DFT results

MoOI3* → MoOI2* + I* on Mo(110) already carrying 8.0 × 10¹⁴ O adatoms/cm², slab area 1.12 × 10⁻¹⁴ cm² per cell by harmonic transition-state theory on RPBE//rev-vdW-DF2 (remark: the layer rearranges into a higher form than its reference, and a lower one may exist; the barrier may be too high, as the path starts above the reactants' lowest state; the saddle has no imaginary mode on a rigid slab) => log10 of the forward rate constant in s⁻¹ (200 °C) 5.6, log10 of the forward rate constant in s⁻¹ (300 °C) 6.8, log10 of the forward rate constant in s⁻¹ (400 °C) 7.7, log10 of the backward rate constant in s⁻¹ (300 °C, per site at unit coverages) 4.0
an isolated pair of neutral Cr and Br atoms, lowest electronic state found, relative to the separate atoms by scalar-relativistic ωB97M-V (remark: not checked against measurements) => interaction energy (0.25 Å apart) 8856.9 eV, interaction energy (0.3 Å apart) 5798.0 eV, interaction energy (0.35 Å apart) 4005.0 eV, interaction energy (0.4 Å apart) 2721.3 eV, interaction energy (0.45 Å apart) 1904.7 eV, interaction energy (0.5 Å apart) 1378.4 eV
wz-AlN with a cation-site Sc concentration of 41.7%, (0001) film, biaxial strain ε = -2%, one Al28Sc20N48 quasirandom cell, no domain walls by DFT-PBEsol (remark: not checked against measurements) => piezoelectric constant d33,f of a clamped film (along its normal) 10.81 pm/V
bare C54-TiSi2(001) versus amorphous SiO2 with 4.1 OH per nm², initial uptake of dichlorobis(cyclopentadienyl)hafnium with no inhibitor, precursor at 10 Pa by transition-state theory on r2SCAN+rVV10 (no better than guessing on published processes) (remark: this method missed its lab check on sticking probabilities; first steps on ideal surfaces, not a film's selectivity; one patch of a glass that a learned potential made; the limits are for a further step that takes 1 s or no time; the reference surface relaxed to a lower form; the slab has a lower form; this approach missed its lab check on selectivity; uptake on SiO2 may be too low; uptake on TiSi2(001) may be too high) => lower limit of log10 of the uptake rate on TiSi2(001) over that on SiO2 (150 °C) 0.0, upper limit of log10 of the uptake rate on TiSi2(001) over that on SiO2 (150 °C) 2.0
Al(CH3CH(CH2)CH3)(acac)* → Al(acac)* + CH3CH(CH2)CH3* on the Al/Co-terminated CoAl(110) surface, acac: acetylacetonate by harmonic transition-state theory on RPBE//rev-vdW-DF2 (remark: the program warned about an electronic state; an earlier saddle may be higher) => log10 of the forward rate constant in s⁻¹ (200 °C) 13.0, log10 of the forward rate constant in s⁻¹ (300 °C) 13.1, log10 of the forward rate constant in s⁻¹ (400 °C) 13.1
Pt(111) with a terrace Cl density of 0.9 per nm², etch step *PtCl + *Cl → PtCl2(g) (the Pt is an adatom, and takes Cl from the terrace), periodic surface cell, 1.07 nm² in area by rev-vdW-DF2//r2SCAN+rVV10 (remark: not checked against measurements; its electronic state is in doubt; the open-shell product is less sure) => reaction energy (to the separated products) 3.13 eV, desorption energy of the gaseous product 3.05 eV, desorption energy of the gaseous product (from its lowest adsorbed form found) 3.32 eV
Al3Sc (Pm-3m), free-standing (111) nanofilm (thickness 1.18 nm), 5-layer slab by DFT-r2SCAN (remark: this method missed its lab check on elements' work functions) => work function 4.31 eV
methylated amorphous SiO2 (a model of SiOCH), with 2.8 Si-CH3 and 1.4 OH per nm², reaction O-[C4H12NSi]* + Ru(EtCp)(dmpd) → O-Ru(EtCp)* + [C4H12NSi]dmpd (Ru(EtCp)(dmpd) = (2,4-dimethylpentadienyl)(ethylcyclopentadienyl)ruthenium) at a full inhibitor layer of bis(dimethylamino)dimethylsilane (bound by SiMe2(NMe2)2 + H* → SiC4H12N* + C2H7N; 0.7 per nm²), 1.45 nm² cell by HSE06-D3(BJ)//r2SCAN+rVV10 (remark: not checked against measurements; one patch of a glass that a learned potential made; the slab may have a lower form) => reaction energy (from the separated reactants to the adsorbed products) 0.92 eV, reaction energy (from the separated reactants to the separated products) 2.85 eV
gas-phase reaction MoO2Br2 → MoOBr2 + O by ωB97M-V//PBE0-D3(BJ) (remark: not checked against measurements; unsure, as CCSD(T) disagrees) => bond dissociation enthalpy at 298 K 557.5 kJ/mol, Gibbs energy of reaction at 298 K and 1 bar 510 kJ/mol, Gibbs energy of reaction at 500 K and 1 bar 478 kJ/mol, Gibbs energy of reaction at 700 K and 1 bar 446 kJ/mol
amorphous 1:3:6 indium-gallium-zinc oxide, O atom (bonded to 1 Ga and 3 Zn; 3.80 Å from the defect) at interstitial H (charge +1; as a hydroxyl; nearest metals Zn at 2.4 Å, Zn at 2.5 Å, Zn at 2.5 Å, Zn at 2.6 Å and Ga at 2.8 Å) by DFT-r2SCAN (remark: not checked against measurements; a learned potential made the glass; without the cell's charged background, about 0.2 eV higher per unit of positive charge; with the core hole its sign may differ) => initial-state O 1s binding-energy shift (relative to its element's mean in the defect-free film) 0.19 eV, initial-state O 1s binding-energy shift (relative to the same atom without the defect) 0.11 eV
isolated neutral Mn–Ir diatomic system, lowest-lying state found, unrestricted orbitals by scalar-relativistic r2SCAN => expectation value of S² (0.3 Å apart) 2.01, expectation value of S² (0.35 Å apart) 2.01, expectation value of S² (0.4 Å apart) 2.01, expectation value of S² (0.45 Å apart) 2.02, expectation value of S² (0.5 Å apart) 2.02, expectation value of S² (0.6 Å apart) 6.01
amorphous In-Ga oxide (In:Ga = 1:1), In atom (bonded to 5 O at 2.07 to 2.23 Å) (the higher in coupling of 2 such), defect-free, quenched sample 3 by r2SCAN with semicore states (remark: such values missed their lab check, which had only other elements; a learned potential made the glass) => quadrupole coupling C_Q of ¹¹⁵In 376 MHz
reaction 2 Co(acac)2(g) + 9 AlH3(N(CH3)3)(g) → Co2Al9(s) + 5 N(CH3)3(g) + 4 CH3CHCH2(g) + 4 C2H4(g) + 4 HCN(g) + 8 CO(g) + 47/2 H2(g), acac: acetylacetonate by optB88-vdW//rev-vdW-DF2 (remark: this method missed its lab check, putting depositions too far uphill) => electronic reaction energy 19.71 eV, reaction free energy with each gas at 1 bar (200 °C) -9.04 eV, reaction free energy with each gas at 1 bar (300 °C) -14.20 eV, reaction free energy with each gas at 1 bar (400 °C) -19.39 eV
amorphous Ti60Ni40 by DFT-r2SCAN (remark: not checked against measurements; a learned potential made the glass) => density 6.07 g/cm³, rough bulk modulus 150 GPa
dissociative attachment of a free electron to TaOI2 (gas phase, products TaI2⁻ and O) by CCSD(T)//ωB97X-D3(BJ) (remark: not checked against measurements; a ground state's spin is unsure) => thermochemical threshold energy at 0 K 6.33 eV
bare TiN(100), reaction [C4H7O]* + Hf(NMe2)4 → NMe2* + [C4H7O]Hf(NMe2)3* (Hf(NMe2)4 = tetrakis(dimethylamido)hafnium) at a full inhibitor layer of butanal (bound by butanal → C4H7O* + ½ H2; 5.6 per nm²), less one molecule per cell,, 1.78 nm² cell by optB88-vdW//r2SCAN+rVV10 (remark: not checked against measurements; an unconfirmed saddle) => transition-state energy (relative to the separated reactants) 0.79 eV, activation barrier (from the adsorbed state) 1.83 eV